Computed values

HSE06@PBE predicts that Ge<sub>3</sub>Sn<sub>3</sub>N<sub>8</sub> in P-6 (-2.4% biaxial strain in the (0001) plane) has a calculated band gap E<sub>g</sub> of 1.94 eV.

WC gives FePt<sub>3</sub>Pd<sub>2</sub> in Pmmm a calculated band gap E<sub>g</sub> of 0.00 eV.